First-principles data

alpha-Al$_{2}$O$_{3}$ [R-3c], Ca$_{Al}$–V$_{O}$ pair, charge 0, spin 1/2, about C1 symmetry, nucleus: Ca with 5 O at 2.09 to 2.44 Å, part of the defect, 3.03 Å from the atom with the most spin; PBEsol on HSE06 geometries; calcium-43 NQCC -4.61 MHz; local spin population from Voronoi analysis 0.182 electrons
monoclinic HfO$_{2}$, Ca$_{Hf}$–Nb$_{Hf}$ pair, charge 0, spin 1/2, about C1 symmetry, nucleus: Ca with 7 O at 2.21 to 2.40 Å, part of the defect, 2.27 Å from the atom with the most spin; HSE06 (remark: this charge is never the stable one); calcium-43 NQCC -1.75 MHz; η$_{Q}$ 0.28; local spin population from Voronoi analysis -0.001 electrons; N$_{d}$↑ − N$_{d}$↓ in the atom's PAW sphere -0.001 electrons
β-Ga$_{2}$O$_{3}$ [C2/m], Ca$_{Ga}$–Ga$_{i}$ pair, charge +1, spin 1/2, on the Ga site with 6 O at a mean 2.00 Å, about C1 symmetry, nucleus: Ca with 6 O at 2.16 to 2.30 Å, part of the defect, 5.9 Å from the atom with the most spin; HSE06 (remark: this charge is never the stable one); calcium-43 NQCC -3.13 MHz; η$_{Q}$ 0.19; local spin population from Voronoi analysis 0.000 electrons
AlN, Ca$_{Al}$–V$_{N}$ pair, charge -1, spin 1/2, about C1 symmetry, nucleus: Ca with 4 N at 2.20 to 2.95 Å, part of the defect, 2.94 Å from the atom with the most spin; PBEsol on HSE06 geometries; calcium-43 NQCC 1.42 MHz; local spin population from Voronoi analysis 0.140 electrons